Cu2Al3 [P-3m1] | SevenNet-l3i5 (machine-learned potential) | formation energy -0.18 eV/atom
Co2NiCu2 [Immm] | MACE-MPA-0 (machine-learned potential) | formation energy 0.09 eV/atom
L10 AuAg | MACE-MPA-0 (machine-learned potential) | formation energy -0.06 eV/atom; vs experiment: Ag0.5Au0.5 (alloy, Fm-3m): formation enthalpy = -0.95 kcal/mol (solid solution)
Ta2NbGe6 [C222] | DFT (r2SCAN) (remark: doubtful: it includes the strain energy of another functional's geometry) | formation energy -0.25 eV/atom
HfTiSi2C4 [P3m1] | MACE-MPA-0+D3(BJ) (machine-learned potential) | formation energy 0.01 eV/atom
ScIn2N3 [Cc] | DFT (PBEsol) (remark: doubtful: it includes the strain energy of another functional's geometry) | formation energy -0.60 eV/atom
Al3SbAs2 [Cmc21] | DFT (r2SCAN) (remark: doubtful: it includes the strain energy of another functional's geometry) | formation energy -0.49 eV/atom
Pb3Si2C3 [P3m1] | WC (remark: doubtful: it includes the strain energy of another functional's geometry) | formation energy 0.52 eV/atom
TaSi3C4 [P3m1] | DFT (PBEsol) | formation energy -0.04 eV/atom
W2MoSi6 [C222] | PW91 (remark: doubtful: it includes the strain energy of another functional's geometry) | formation energy -0.28 eV/atom
CsPbBrCl2 [Pmn2_1] | DFT (PBE) (remark: doubtful: it includes the strain energy of another functional's geometry) | formation energy -1.51 eV/atom
Pb8TeSSe6 [P2/m] | DFT (PBE) | formation energy -0.60 eV/atom
Ga6AsP4N [P1] | DFT (PBE) | formation energy -0.33 eV/atom
clausthalite (PbSe) | DFT (PBEsol) | formation energy -0.54 eV/atom; vs experiment: formation enthalpy = -102.9 kJ/mol (298 K)
Zn8SeS3Te4 [I-4m2] | PET-OMAD-S (machine-learned potential) | formation energy -0.55 eV/atom
K3ZnHg2Sb3 [R32] | DFT (PBE) | formation energy -0.37 eV/atom